Calculated properties

1. splitting of surface-bound HCOOH into surface-bound HCOO and H on the ruthenium (0001) surface already carrying 1.9 cyclopentadienyl ligands per square nanometer, 1.59 nm² cell: RPBE//rev-vdW-DF2 (remark: the clean surface's cell may differ in width) change in apparent activation energy relative to the clean surface, both measured from the gas phase 0.05 eV
2. reaction Ru(acac)2* → Ru(acac)* + acac* on Al-terminated RuAl(100) precovered with 7.4 Al per nm², 1.61 nm² cell, acac: acetylacetonate: RPBE//rev-vdW-DF2 (remark: the clean surface was searched harder than the layer; it binds differently on the clean surface; the clean surface's cell may differ in width) change in apparent activation energy relative to the clean surface, both measured from the gas phase 0.46 eV